{"compound": "orthorhombic Y2AuGe (yttrium gold germanide)", "space_group": "Amm2, No. 38", "method": "PBEsol", "average volume per atom [Å³/atom]": 23.0}
{"compound": "tetragonal intermetallic AuCu5Sn2", "space_group": "I4/mmm, No. 139", "method": "r2SCAN", "E_form [eV/atom]": 0.08}
{"compound": "Zr3PdPt2Zn3In3", "space_group": "Imm2", "method": "HSE06", "E_form [eV/atom]": -0.64}
{"compound": "tetragonal MgCdHg2Se4 (magnesium cadmium mercury selenide)", "space_group": "I-42m, No. 121", "system": "uniaxially strained by -0.8% along [100]", "method": "evGW0@r2SCAN", "theoretical smallest direct gap [eV]": 0.976}
{"compound": "tetragonal SnBe2SiAs4", "space_group": "I-4, No. 82", "system": "+1.6% (110) biaxial strain, out-of-plane dimension fixed", "method": "HISS", "lowest optical phonon frequency at Γ (imaginary shown as negative) [cm-1]": 109.4}
{"compound": "monoclinic B5N2P2As", "space_group": "Cm, No. 8", "method": "rev-vdW-DF2", "average volume per atom [Å³/atom]": 9.6}
{"compound": "CuNO3", "space_group": "R-3c", "method": "GW (G0W0 from HSE06)", "theoretical smallest direct gap [eV]": 2.666}
{"compound": "orthorhombic In2TeMoO8", "space_group": "Cmmm, No. 65", "method": "HISS", "remark": "doubtful", "electron band mass [m_0]": 1.05}